Crystal  Space group  System  Method  Result
In₂AlAsSb₂  I4̄m2  under biaxial strain of +1.5% in the (001) plane  TPSSh  calculated smallest direct gap 0.538 eV
WAl  P4/nmm  -  AM05  volume 15.1 Å³ per atom